Crystal; Method; Remark; Computed Tauc gap [eV]; Index of refraction at 633 nm
melt-quenched amorphous HfSiOx (Hf:Si = 54:46); r²SCAN with HSE06's shift; a learned potential made the glass; 5.85; 1.796